Ru_3 cluster on the clean ZrN(100) surface, lowest form found, unreacted with the surface by RPBE (remark: the same calculation in r2SCAN+rVV10 missed its lab check) -> average adatom–adatom binding energy per atom of the cluster, isolated-adatom reference (positive = attractive) 0.41 eV, energy per metal atom referenced to the bulk phase of the metal 1.59 eV, Eb = (E_slab + n E_atom − E_cluster/slab)/n 4.39 eV
a 4-atom Rh cluster on Cu(100), lowest form found, unreacted with the surface by RPBE (remark: the same calculation in r2SCAN+rVV10 missed its lab check; a larger cell may hold a lower, longer shape) -> average adatom–adatom binding energy per atom of the cluster, isolated-adatom reference (positive = attractive) 0.54 eV, energy cost of splitting off one atom as an isolated adatom 0.90 eV, energy per metal atom referenced to the bulk phase of the metal 0.90 eV, Eb = (E_slab + n E_atom − E_cluster/slab)/n 4.09 eV, E_frag (2 + 2 atoms, fragments adsorbed) 1.10 eV
a 2-atom Ag cluster on Si(111), with one H on each top Si atom, lowest form found, unreacted with the surface by HSE06+D3(BJ)//r2SCAN+rVV10 (remark: the same calculation in r2SCAN+rVV10 missed its lab check) -> average adatom–adatom binding energy per atom of the cluster, isolated-adatom reference (positive = attractive) 0.64 eV, energy cost of splitting off one atom as an isolated adatom 1.29 eV, Eb = (E_slab + n E_atom − E_cluster/slab)/n 1.18 eV
In_4 on clean tetragonal W2N(001) (β-Mo2N structure), lowest form found, unreacted with the surface by RPBE (remark: the same calculation in r2SCAN+rVV10 missed its lab check; the surface is metastable, as it has a lower form) -> average adatom–adatom binding energy per atom of the cluster, isolated-adatom reference (positive = attractive) 0.00 eV, energy cost of splitting off one atom as an isolated adatom 0.03 eV, Eb = (E_slab + n E_atom − E_cluster/slab)/n 2.50 eV, E_frag (2 + 2 atoms, fragments adsorbed) 0.44 eV
Rh(111)-supported Ru4 cluster, lowest form found, unreacted with the surface by PBEsol (remark: the same calculation in r2SCAN+rVV10 missed its lab check) -> average adatom–adatom binding energy per atom of the cluster, isolated-adatom reference (positive = attractive) 0.97 eV, energy cost of splitting off one atom as an isolated adatom 1.52 eV, energy per metal atom referenced to the bulk phase of the metal 1.44 eV, Eb = (E_slab + n E_atom − E_cluster/slab)/n 6.33 eV, E_frag (2 + 2 atoms, fragments adsorbed) 1.92 eV
Mn_6 on NH-terminated TiN(111), NH filling every site of the next N layer, lowest form found, unreacted with the surface by r2SCAN+rVV10 (remark: this method missed its lab check; a larger cell may hold a lower, longer shape; rests on an intact structure that is metastable against reacting with the surface; an idealized termination) -> average adatom–adatom binding energy per atom of the cluster, isolated-adatom reference (positive = attractive) -0.02 eV, energy cost of splitting off one atom as an isolated adatom 0.06 eV, Eb = (E_slab + n E_atom − E_cluster/slab)/n 2.27 eV, E_frag (4 + 2 atoms, fragments adsorbed) -0.41 eV, E_frag (3 + 3 atoms, fragments adsorbed) -0.57 eV
3-atom Al cluster on bare β-Si3N4(0001), lowest form found, unreacted with the surface by r2SCAN+rVV10 (remark: this method missed its lab check; the program warned about an electronic state; the surface is metastable, as it has a lower form) -> average adatom–adatom binding energy per atom of the cluster, isolated-adatom reference (positive = attractive) -0.46 eV, energy cost of splitting off one atom as an isolated adatom 0.20 eV
Ir_6 cluster on a 1T-PtSe2 monolayer, lowest form found, unreacted with the surface by HSE06+D3(BJ)//r2SCAN+rVV10 (remark: the same calculation in r2SCAN+rVV10 missed its lab check; rests on an intact structure that is metastable against reacting with the surface; the program warned about an electronic state) -> average adatom–adatom binding energy per atom of the cluster, isolated-adatom reference (positive = attractive) 1.96 eV, Eb = (E_slab + n E_atom − E_cluster/slab)/n 4.52 eV, E_frag (4 + 2 atoms, fragments adsorbed) 3.45 eV
Sn_3 cluster on the clean GaN(10-10) surface, lowest form found, unreacted with the surface by rev-vdW-DF2 (remark: the same calculation in r2SCAN+rVV10 missed its lab check) -> average adatom–adatom binding energy per atom of the cluster, isolated-adatom reference (positive = attractive) 0.45 eV, energy cost of splitting off one atom as an isolated adatom 0.82 eV
a 6-atom Ti cluster on monolayer h-BN, lowest form found, unreacted with the surface by HSE06+D3(BJ)//r2SCAN+rVV10 (remark: the same calculation in r2SCAN+rVV10 missed its lab check) -> average adatom–adatom binding energy per atom of the cluster, isolated-adatom reference (positive = attractive) 1.70 eV, Eb = (E_slab + n E_atom − E_cluster/slab)/n 2.37 eV, E_frag (4 + 2 atoms, fragments adsorbed) 3.57 eV
cluster of 6 Au atoms on the bare (0001) surface of α-Al2O3, lowest form found, unreacted with the surface by PBEsol (remark: the same calculation in r2SCAN+rVV10 missed its lab check; the flat form isn't level) -> average adatom–adatom binding energy per atom of the cluster, isolated-adatom reference (positive = attractive) 1.68 eV, energy cost of splitting off one atom as an isolated adatom 2.79 eV, energy per metal atom referenced to the bulk phase of the metal 1.04 eV, Eb = (E_slab + n E_atom − E_cluster/slab)/n 2.69 eV, E_frag (4 + 2 atoms, fragments adsorbed) 1.79 eV, E_frag (3 + 3 atoms, fragments adsorbed) 2.46 eV
Sn_6 cluster on α-cristobalite SiO2(101) with 4.9 single silanols per nm², lowest form found, unreacted with the surface by HSE06+D3(BJ)//r2SCAN+rVV10 (remark: the same calculation in r2SCAN+rVV10 missed its lab check) -> average adatom–adatom binding energy per atom of the cluster, isolated-adatom reference (positive = attractive) 2.00 eV, Eb = (E_slab + n E_atom − E_cluster/slab)/n 2.79 eV, E_frag (4 + 2 atoms, fragments adsorbed) 3.38 eV
Ta3 cluster adsorbed on the bare WC(0001) surface with W termination, lowest form found, unreacted with the surface by r2SCAN+rVV10 (remark: this method missed its lab check) -> average adatom–adatom binding energy per atom of the cluster, isolated-adatom reference (positive = attractive) 0.54 eV, energy cost of splitting off one atom as an isolated adatom 1.10 eV, energy per metal atom referenced to the bulk phase of the metal 1.11 eV, Eb = (E_slab + n E_atom − E_cluster/slab)/n 7.20 eV
a 5-atom Al cluster on Ru(0001), lowest form found, unreacted with the surface by PBEsol (remark: the same calculation in r2SCAN+rVV10 missed its lab check) -> average adatom–adatom binding energy per atom of the cluster, isolated-adatom reference (positive = attractive) 0.22 eV, energy per metal atom referenced to the bulk phase of the metal -0.91 eV, Eb = (E_slab + n E_atom − E_cluster/slab)/n 4.72 eV, E_frag (3 + 2 atoms, fragments adsorbed) 0.56 eV
a 6-atom Ru cluster on Ag(111), lowest form found, unreacted with the surface by r2SCAN+rVV10 (remark: this method missed its lab check) -> average adatom–adatom binding energy per atom of the cluster, isolated-adatom reference (positive = attractive) 1.76 eV, energy per metal atom referenced to the bulk phase of the metal 2.23 eV, Eb = (E_slab + n E_atom − E_cluster/slab)/n 4.44 eV, E_frag (4 + 2 atoms, fragments adsorbed) 2.59 eV, E_frag (3 + 3 atoms, fragments adsorbed) 2.77 eV
Ta(110)-supported Bi6 cluster, lowest form found, unreacted with the surface by PBEsol (remark: the same calculation in r2SCAN+rVV10 missed its lab check; a larger cell may hold a lower, longer shape) -> average adatom–adatom binding energy per atom of the cluster, isolated-adatom reference (positive = attractive) 0.05 eV, energy cost of splitting off one atom as an isolated adatom -0.05 eV, Eb = (E_slab + n E_atom − E_cluster/slab)/n 4.46 eV, E_frag (4 + 2 atoms, fragments adsorbed) -0.17 eV, E_frag (3 + 3 atoms, fragments adsorbed) -0.21 eV
a 2-atom Ta cluster on monolayer MoS2, lowest form found, unreacted with the surface by r2SCAN+rVV10 (remark: this method missed its lab check; a much lower form may have been missed; rests on an intact structure that is metastable against reacting with the surface) -> average adatom–adatom binding energy per atom of the cluster, isolated-adatom reference (positive = attractive) 0.75 eV, energy cost of splitting off one atom as an isolated adatom 1.50 eV, energy per metal atom referenced to the bulk phase of the metal 4.47 eV, Eb = (E_slab + n E_atom − E_cluster/slab)/n 3.83 eV
W(110)-supported Ir2 cluster, lowest form found, unreacted with the surface by r2SCAN+rVV10 (remark: this method missed its lab check) -> average adatom–adatom binding energy per atom of the cluster, isolated-adatom reference (positive = attractive) 0.01 eV, energy cost of splitting off one atom as an isolated adatom 0.01 eV, energy per metal atom referenced to the bulk phase of the metal -0.19 eV, Eb = (E_slab + n E_atom − E_cluster/slab)/n 7.76 eV
a 2-atom Rh cluster on monolayer WS2, lowest form found, unreacted with the surface by PBEsol (remark: the same calculation in r2SCAN+rVV10 missed its lab check) -> average adatom–adatom binding energy per atom of the cluster, isolated-adatom reference (positive = attractive) 0.40 eV, energy cost of splitting off one atom as an isolated adatom 0.79 eV, energy per metal atom referenced to the bulk phase of the metal 2.71 eV, Eb = (E_slab + n E_atom − E_cluster/slab)/n 3.96 eV
graphene with an adsorbed In_6 cluster, lowest form found, unreacted with the surface by r2SCAN+rVV10 (remark: this method missed its lab check) -> average adatom–adatom binding energy per atom of the cluster, isolated-adatom reference (positive = attractive) 0.86 eV, energy cost of splitting off one atom as an isolated adatom 1.68 eV, Eb = (E_slab + n E_atom − E_cluster/slab)/n 1.72 eV, E_frag (4 + 2 atoms, fragments adsorbed) 2.31 eV, E_frag (3 + 3 atoms, fragments adsorbed) 2.89 eV
Ag_6 on clean Ta-terminated θ-TaN(0001), lowest form found, unreacted with the surface by RPBE (remark: the same calculation in r2SCAN+rVV10 missed its lab check) -> average adatom–adatom binding energy per atom of the cluster, isolated-adatom reference (positive = attractive) -0.07 eV, energy cost of splitting off one atom as an isolated adatom -0.13 eV, energy per metal atom referenced to the bulk phase of the metal -0.50 eV, Eb = (E_slab + n E_atom − E_cluster/slab)/n 2.52 eV, E_frag (4 + 2 atoms, fragments adsorbed) -0.16 eV, E_frag (3 + 3 atoms, fragments adsorbed) -0.18 eV
Cu_6 cluster on the clean InP(110) surface, lowest form found, unreacted with the surface by r2SCAN+rVV10 (remark: this method missed its lab check; an atom lies within the surface; may include a change of the surface itself; includes the cost of raising sunken adatoms to the surface; rests on an intact structure that is metastable against reacting with the surface) -> average adatom–adatom binding energy per atom of the cluster, isolated-adatom reference (positive = attractive) 0.50 eV, energy cost of splitting off one atom as an isolated adatom 0.50 eV
Mo(110)-supported Ir5 cluster, lowest form found, unreacted with the surface by RPBE (remark: the same calculation in r2SCAN+rVV10 missed its lab check) -> average adatom–adatom binding energy per atom of the cluster, isolated-adatom reference (positive = attractive) 0.16 eV, energy cost of splitting off one atom as an isolated adatom 0.32 eV, energy per metal atom referenced to the bulk phase of the metal -0.32 eV, Eb = (E_slab + n E_atom − E_cluster/slab)/n 6.85 eV, E_frag (3 + 2 atoms, fragments adsorbed) 0.63 eV
a 2-atom Mo cluster on bare RuAl(110), lowest form found, unreacted with the surface by RPBE (remark: the same calculation in r2SCAN+rVV10 missed its lab check) -> average adatom–adatom binding energy per atom of the cluster, isolated-adatom reference (positive = attractive) 0.06 eV, energy cost of splitting off one atom as an isolated adatom 0.11 eV, energy per metal atom referenced to the bulk phase of the metal 1.35 eV, Eb = (E_slab + n E_atom − E_cluster/slab)/n 4.31 eV